Calculated properties

hexagonal ScNi2Al (P63/mmc) by HSEsol -> DOS within ~0.2 eV of EF 0.559 states/eV per atom